## hexagonal Y5Si3 [P63/mcm, no. 193], Pd dopant on a Si site, 1-in-12 replacement
r²SCAN results
substitutional energy: 0.7 eV

## monoclinic Ag2Al [P2/m, no. 10]
PBEsol results
theoretical density: 8.347 g/cc
average nearest-neighbor distance ⟨dNN⟩: 2.764 Å
mean Al–neighbor distance (12 nearest neighbors): 2.838 Å
expt.: Ag2Al (Mg type (hP2), P63/mmc): density 8.12 g/cm³

## tetragonal Cu2ZnGeTe4 [I-42m, no. 121], Rh dopant on a Ge site, 1-in-5 replacement
TM results
remark: doubtful: it includes the strain energy of another functional's geometry
substitutional energy: 0.9 eV

## tetragonal In2AlTe4 [I-42m, no. 121], neutral Al self-interstitial, supercell of 28 atoms
optB88-vdW results
average DOS within approximately ±0.4 eV of the Fermi level: 0.237 states/eV per atom

## monoclinic BaSr3Ir4 [Pm, no. 6]
r²SCAN results
mean Ba–neighbor distance (13 nearest neighbors): 3.635 Å
mean Sr–neighbor distance (13 nearest neighbors): 3.604 Å

## MgAg3ZnGa [P21/m]
r²SCAN results
ΔHf: 0.0 eV per atom

## orthorhombic BeZn2Te3 [Imm2, no. 44], (100)-oriented surface, film 8.4 angstroms in thickness
HSE06 results
electron affinity: 2.9 eV

## Sb5Se8 [F-43m], (001) surface, 17.5 Å film
MACE-MPA-0 (machine-learned potential) results
surface energy σ: 0.1 J/m^2